Calculated properties

| Crystal | Symmetry | Theory | Result |
|---|---|---|---|
| orthorhombic Ti-Cu-In compound Ti$_3$Cu$_2$In$_2$ | Cmmm | r2SCAN | elastic constant (C11) 193 GPa; elastic constant (C12) 81.0 GPa; elastic constant (C13) 63.4 GPa; elastic constant (C22) 211 GPa; elastic constant (C23) 58.1 GPa; elastic constant (C33) 200 GPa |
| Pb2PtO4 | Pbam | r2SCAN | elastic constant (C44) 20.0 GPa; elastic constant (C55) 21.8 GPa; elastic constant (C66) 35.1 GPa |
| hexagonal Pt$_3$TeO$_8$ | P6$_3$mc | r2SCAN | elastic constant (C11) 216 GPa; elastic constant (C12) 167 GPa; elastic constant (C13) 66.2 GPa; elastic constant (C33) 53.6 GPa; elastic constant (C44) 40.2 GPa |
| TaCoRuZn | F-43m | r2SCAN | elastic constant (C11) 325 GPa; elastic constant (C12) 166 GPa; elastic constant (C44) 124 GPa |
| La3Ir2PdSn3 | P-62m | r2SCAN | elastic constant (C11) 157 GPa; elastic constant (C12) 69.2 GPa; elastic constant (C13) 78.0 GPa; elastic constant (C33) 165 GPa; elastic constant (C44) 49.4 GPa |
| orthorhombic Sr-Ca-Pt-Zn compound SrCaPtZn | Amm2 | r2SCAN | elastic constant (C44) 24.7 GPa; elastic constant (C55) 19.7 GPa; elastic constant (C66) 21.2 GPa |
| C5H4O3 | P21/c | r²SCAN+rVV10 | elastic constant (C11) 27.9 GPa; elastic constant (C12) 12.5 GPa; elastic constant (C13) 18.0 GPa; elastic constant (C22) 24.4 GPa; elastic constant (C23) 10.3 GPa; elastic constant (C33) 17.7 GPa |
| C6H4BF3N2Se | P-1 | r²SCAN+rVV10 | elastic constant (C44) 6.3 GPa; elastic constant (C55) 11.9 GPa; elastic constant (C66) 9.7 GPa; elastic constant (C14) -0.5 GPa; elastic constant (C15) 3.1 GPa; elastic constant (C16) 7.0 GPa |
| orthorhombic Fe-Al compound FeAl | Imma | r2SCAN | elastic constant (C44) 42.2 GPa; elastic constant (C55) 157 GPa; elastic constant (C66) 120 GPa |
| ZrTiAg | P4/nmm | r2SCAN | elastic constant (C11) 144 GPa; elastic constant (C12) 100 GPa; elastic constant (C13) 83.8 GPa; elastic constant (C33) 167 GPa; elastic constant (C44) 48.0 GPa; elastic constant (C66) 62.6 GPa |
| Ti2Cr2C3 | C2/m | r2SCAN | elastic constant (C11) 357 GPa; elastic constant (C12) 109 GPa; elastic constant (C13) 136 GPa; elastic constant (C22) 421 GPa; elastic constant (C23) 59.0 GPa; elastic constant (C33) 391 GPa |
| orthorhombic Ag-In-Ga compound AgInGa$_6$ | Pmm2 | r2SCAN | elastic constant (C11) 80.1 GPa; elastic constant (C12) 48.0 GPa; elastic constant (C13) 52.7 GPa; elastic constant (C22) 69.9 GPa; elastic constant (C23) 54.7 GPa; elastic constant (C33) 91.0 GPa |